{"compound": "Ti6CN2", "space_group": "P42/mnm", "system": "P substituting for N (P(N)), substitution level 1/8", "method": "MACE-MPA-0 (machine-learned potential)", "substitution energy [eV]": 2.65}
{"compound": "Ga4NP2As", "space_group": "P-4m2", "system": "S substituting for P (S(P)), substitution level 1/8", "method": "SCAN+rVV10", "remark": "doubtful: it includes the strain energy of another functional's geometry", "substitution energy [eV]": -0.02}
{"compound": "HfTa3C2As2", "space_group": "P3m1", "system": "Pb substituting for As (Pb(As)) (next to 3 Hf and 3 Ta), substitution level 1/8", "method": "DFT-LDA", "remark": "doubtful: it includes the strain energy of another functional's geometry", "substitution energy [eV]": 2.74}
{"compound": "TaNiGa", "space_group": "P31m", "system": "Sn substituting for Ga (Sn(Ga)), substitution level 1/9", "method": "hybrid DFT (HSE06)", "substitution energy [eV]": 1.09}
{"compound": "zinc nitride", "space_group": "Ia-3", "system": "Li substituting for Zn (Li(Zn)), substitution level 1/24", "method": "N12", "substitution energy [eV]": -0.25}
{"compound": "Fe3Pd13", "space_group": "Amm2", "system": "Ag substituting for Pd (Ag(Pd)) (site 3 of 7), substitution level 1/26", "method": "DFT (r2SCAN)", "substitution energy [eV]": 0.25}
{"compound": "Ni3V2O8", "space_group": "Cmce", "system": "Ir substituting for V, 1 in 4", "method": "DFT (PBEsol)", "substitution energy [eV]": 7.40}
{"compound": "wurtzite-stannite CZTS", "system": "Pb substituting for Sn (Pb(Sn)), substitution level 1/4", "method": "AM05", "remark": "doubtful: it includes the strain energy of another functional's geometry", "substitution energy [eV]": 0.89}
{"compound": "Pd2Si", "space_group": "P31m", "system": "Rh substituting for Pd (4-fold site), 1 in 18", "method": "r2SCAN-L", "remark": "doubtful: it includes the strain energy of another functional's geometry", "substitution energy [eV]": -0.20}
{"compound": "M'-gadolinium tantalate", "system": "Cr substituting for Ta (Cr(Ta)), substitution level 1/4", "method": "DFT (PBEsol)", "substitution energy [eV]": 4.66}
{"compound": "BaSr2AlO4F", "space_group": "I4/mcm", "system": "Ca substituting for Sr, 1 in 8", "method": "DFT (PBEsol)", "substitution energy [eV]": -0.08}
{"compound": "BeAg2SnTe4", "space_group": "I-42m", "system": "Hg substituting for Ag (Hg(Ag)), substitution level 1/8", "method": "DFT-LDA", "remark": "doubtful: it includes the strain energy of another functional's geometry", "substitution energy [eV]": -0.12}
{"compound": "β-ytterbium borate", "system": "Ga substituting for B (Ga(B)), substitution level 1/8", "method": "MACE-MPA-0 (machine-learned potential)", "substitution energy [eV]": 2.50}
{"compound": "ordered Zr0.5Ti0.5TaN2", "space_group": "Pmm2", "system": "Hf substituting for Zr (Hf(Zr)), at a (001) biaxial strain of -1% (ordered structure's axes), site fraction 1/4", "method": "PET-MAD-S 1.6 (machine-learned potential)", "substitution energy [eV]": -0.07}
{"compound": "ZB indium arsenide", "system": "Hf substituting for In (Hf(In)), substitution level 1/27", "method": "r2SCAN+D3(BJ)-ATM", "remark": "doubtful", "substitution energy [eV]": 0.25}
{"compound": "ordered MgSe0.25Te0.75", "space_group": "R3m", "system": "Br substituting for Se (Br(Se)), substitution level 1/4", "method": "MACE-MPA-0 (machine-learned potential)", "substitution energy [eV]": 0.50}
{"compound": "Sn3Te4", "space_group": "R-3m", "system": "As substituting for Sn (site 2 of 2), 1 in 12", "method": "r2SCAN+rVV10", "substitution energy [eV]": 0.75}
{"compound": "Ta2GaC MAX phase", "space_group": "P63/mmc", "system": "La substituting for Ta (La(Ta)), substitution level 1/16", "method": "r2SCAN+SOC", "remark": "doubtful: it includes the strain energy of another functional's geometry", "substitution energy [eV]": 2.44}
{"compound": "InGa5N2As4", "space_group": "Pm", "system": "Sb substituting for As (site 3 of 4), 1 in 8", "method": "hybrid DFT (HSE06)", "remark": "doubtful: it includes the strain energy of another functional's geometry", "substitution energy [eV]": 0.89}
{"compound": "NbW2", "space_group": "Fd-3m", "system": "Hf substituting for Nb (Hf(Nb)), substitution level 1/8", "method": "PET-OMAD-S (machine-learned potential)", "substitution energy [eV]": -0.63}
{"compound": "Ag3InAl2Se6", "space_group": "I-4", "system": "Cd substituting for Al (Cd(Al)) (site 3 of 3), substitution level 1/4", "method": "DFT-LDA", "remark": "doubtful: it includes the strain energy of another functional's geometry", "substitution energy [eV]": 1.74}
{"compound": "In5AlAs6", "space_group": "Pm", "system": "Sn substituting for In (site 5 of 5), 1 in 10", "method": "r2SCAN+SOC", "remark": "doubtful", "substitution energy [eV]": 1.18}
{"compound": "Mo2GaC MAX phase", "space_group": "P63/mmc", "system": "Li substituting for Mo (Li(Mo)), substitution level 1/16", "method": "DFT (r2SCAN)", "substitution energy [eV]": -0.37}
{"compound": "Sb4Te3", "space_group": "R-3m", "system": "Mg substituting for Sb (Mg(Sb)) (6-fold site), substitution level 1/16", "method": "DFT (r2SCAN)", "substitution energy [eV]": -1.83}
{"compound": "fluorite-type platinum dialuminide", "system": "Li substituting for Al (Li(Al)), substitution level 1/16", "method": "hybrid DFT (HSE06)", "remark": "doubtful: it includes the strain energy of another functional's geometry", "substitution energy [eV]": 1.04}
{"compound": "Ge2N2O", "space_group": "Cm", "system": "As substituting for Ge (As(Ge)), substitution level 1/12", "method": "DFT (r2SCAN)", "substitution energy [eV]": 3.13}
{"compound": "pentamolybdenum trisilicide", "space_group": "C2/c", "system": "Zr substituting for Mo (Zr(Mo)) (6-fold site), substitution level 1/20", "method": "DFT (r2SCAN)", "substitution energy [eV]": 0.14}
{"compound": "Bi2SSeCl2", "space_group": "P3m1", "system": "Sb substituting for Bi (Sb(Bi)) (next to 3 Cl and 3 Se), substitution level 1/8", "method": "MACE-MPA-0+D3(BJ) (machine-learned potential)", "substitution energy [eV]": 0.56}
{"compound": "ordered PbS0.5Se0.5", "space_group": "Pmmm", "system": "Sb substituting for Se (Sb(Se)) (site 2 of 2), substitution level 1/6", "method": "DFT (PBEsol)", "substitution energy [eV]": 1.84}
{"compound": "Hg3Zn2Te5", "space_group": "F222", "system": "I substituting for Te (site 2 of 3), 1 in 15", "method": "DFT (r2SCAN)", "substitution energy [eV]": 0.48}
{"compound": "Ba2Pt3CuGe4", "space_group": "C222", "system": "Co substituting for Pt (Co(Pt)) (4-fold site), substitution level 1/9", "method": "optB88-vdW", "remark": "doubtful: it includes the strain energy of another functional's geometry", "substitution energy [eV]": 1.36}
{"compound": "CuCr2Te4", "space_group": "I41/amd", "system": "Ga substituting for Cu, 1 in 4", "method": "DFT-LDA", "remark": "doubtful: it includes the strain energy of another functional's geometry", "substitution energy [eV]": -0.29}